Calculated properties

monoclinic ordered W0.75Mo0.25Te0.75Se1.25 [Pm] by PBE+D3(BJ) (remark: doubtful) -> β (conventional cell) 93.35 degrees
hcp Ir [P63/mmc], (0001) surface, 15.6 Å film by DFT-PBE -> surface energy 2.16 J/m²
tetragonal ordered Sn0.5Si0.5O2 [P-421m] by DFT-PBEsol (remark: doubtful: it includes the strain energy of another functional's geometry) -> E_form -2.19 eV per atom
L10 TiAl, (110) surface plane, 12.0 Å thick layer by DFT-r2SCAN -> vacuum work function 4.13 eV
alpha-quartz BeF2, S_F defect, 1 in every 18 substituted by optB86b-vdW -> M_tot per cell 1 μB, largest atomic spin magnetic moment 0.535 μB
orthorhombic KO4Cl, (001) surface plane, 7.3 Å thick layer by DFT-PBEsol -> ionization potential 7.51 eV
alpha-Si3N4 [P31c], Al_Si defect (site 1 of 2), 1 in every 12 substituted by DFT-PBEsol -> lattice parameter along the a axis 7.835 Å, c lattice constant 5.641 Å, average distance from the impurity site to the 4 nearest atoms 1.839 Å, ΔV_atom/V_atom 1.547 %
trigonal ordered AlSe0.75S0.25 [P3m1], Zn_Al defect (site 4 of 4), 1 in every 16 substituted by DFT (LDA) (remark: doubtful: it includes the strain energy of another functional's geometry) -> ΔE_sub 1.18 eV
B20 CoSi, (001) surface plane, 13.2 Å thick layer by DFT-PBEsol -> average nearest-neighbor distance ⟨dNN⟩ 2.290 Å, z_max − z_min of the slab's atomic positions 11.68 Å, minimum interatomic distance 2.264 Å
rhombohedral LaI3 [R-3] by PBE+D3(BJ) -> ⟨ε∞⟩ 4.249, n∞ (orientational average) 2.061, ne − no -0.101
tetragonal LiOH [P4/nmm], Mg_Li defect, 1 in every 16 substituted by DFT (LDA) -> computed maximum gap around the Fermi energy 3.503 eV, computed energy of the lowest unoccupied state relative to the highest occupied state 0.000 eV
ferroelectric LiNbO3, (11-20) surface plane, 5.2 Å thick layer by DFT-PBE -> EA 2.76 eV; vs expt.: LiNbO3 (R3c): electron affinity = 1.5 eV
monoclinic Hf2ZrS4TeSe [Cm] by PBE+D3(BJ) -> bulk modulus K 33 GPa
orthorhombic ordered Sn0.75Ge0.25O2 [Cmmm], V_Sn⁰ defect (site 1 of 2), 24 atoms per supercell by PBE+D3(BJ) -> M_tot per cell 4 μB, largest atomic spin magnetic moment 0.557 μB
Hf3TiC4 [Cmmm] by DFT-PBE -> mean density of states in a window of roughly ±0.4 eV centred on EF 0.153 states/eV per atom
rhombohedral Sc2F3Br3 [R3], two-dimensional structure, N = 5 layers by PBE+D3(BJ) (remark: doubtful) -> EA 3.17 eV